DFT results

## MoFe4Au (F-43m, cubic)
DFT-HSE06 results
remark: doubtful: it includes the strain energy of another functional's geometry
formation energy: 0.25 eV per atom